Sr3In2UO9 (P2_1/c), (10-1) facet by r2SCAN → valence band maximum below the vacuum level 4.19 eV